First-principles data

When Si substituting for Hf in monoclinic HfO2 (total spin moment of 1 μB in the +1 charge state and 0 μB in the 0 charge state) is calculated with HSE (remark: such energies were too low in their lab check), the vertical emission energy for recombination of a conduction band electron with the defect in charge state +1 is 3.36 eV.